First-principles data

rev-vdW-DF2 gives Hf4ZrSSe9 (Cm) (remark: doubtful) a m_e* of 0.45 m_0.
PBEsol predicts that ordered Sr0.5Ba0.5O2 (C2/m, monoclinic) has a m_e* of 0.58 m_0.